Calculated properties

At the PET-MAD-S 1.6 (machine-learned potential) level, V substituting for Ti in ZrTiN2 (R-3m) (1 in 7) shows a substitution energy of 1.67 eV.

At the MACE-MPA-0 (machine-learned potential) level, phosphorus at the tellurium position (P_Te) in MoSeTe (P63mc, hexagonal) (1/8 substitution) (remark: doubtful: it includes the strain energy of another functional's geometry) shows a substitution energy of 0.34 eV.

According to GGA-PBE, oxygen at the carbon position (O_C) in WHfCGe (R3m, rhombohedral) (1/7 substitution) (remark: doubtful: it includes the strain energy of another functional's geometry) has a substitution energy of -1.14 eV.

According to PET-OMat-S+D3(BJ) (machine-learned potential), bromine at the chlorine position (Br_Cl) (next to 2 K and 4 Rb) in potassium rubidium chloride (K2RbCl3) (I4/mmm, tetragonal) (1/15 substitution) has a substitution energy of 0.51 eV.

According to SevenNet-l3i5 (machine-learned potential), Cd substituting for Al in V3Al (Pm-3n) (1 in 8) has a substitution energy of 1.47 eV.

At the DFT-LDA level, P substituting for As in a sheet of WAsBr (under +2% of biaxial strain in its plane, 1 in 12) (remark: doubtful: it includes the strain energy of another functional's geometry) shows a substitution energy of -0.16 eV.

At the r²SCAN level, Pb substituting for In (site 3 of 3) in In5P3As2 (Cm) (1 in 15) shows a substitution energy of 1.53 eV.

According to PET-OMat-S (machine-learned potential), cesium at the potassium position (Cs_K) in potassium sodium bromide (K2Na3Br5) (I4/mmm, tetragonal) (1/10 substitution) has a substitution energy of 0.31 eV.